Calculated properties

Compound; Symmetry; System; Functional; Result
triclinic C4H20B4F2N2O6; P-1; under 3 GPa; HSE06+D3(BJ); incompressibility 28 GPa
triclinic ordered BaZnSe1.5S0.5; P1; -; PET-OMat-S+D3(BJ) (machine-learned potential); "G_VRH 12.84 GPa; Hill-averaged Young's modulus 33.07 GPa; maximum zone-centre phonon frequency ω_max of the modelled cell 276.6 cm-1; total-energy difference E − E(ordered Pm) 1.987 meV/atom; Poisson's ratio ν_H in the Hill approximation 0.287; aggregate compressional wave velocity V_P 3.235 km/s"
MgHg2Zn2Se5; I-4m2; -; DFT (PBEsol); theoretical energy gap 0.35 eV
ScMnPd2; P4/mmm; -; PBEsol+DMFT; "largest long-lived d-shell local moment in the paramagnetic state 3.637 μB; largest instantaneous d-electron local moment 3.747 μB"